## Ag7Tl (space group Fm-3m)
SCAN+rVV10 results
mean atomic volume: 18 Å³/atom